Calculated properties

HSE06+D3 run on CO in Pnma finished: calculated smallest direct gap = 7.747 eV
r²SCAN run on Li3GaN2 in Ia-3, -3% biaxial strain in the (110) plane, other dimensions held finished: calculated smallest direct gap = 3.127 eV; vs expt.: unstrained Li3GaN2 (cubic, Ia-3): band gap 4.15 eV
HSE06 run on Pb4H8N2S2 in C2/c, No. 15 finished: calculated smallest direct gap = 2.612 eV
HSE06 run on Al2SnSe in I-42d finished: calculated smallest direct gap = 1.624 eV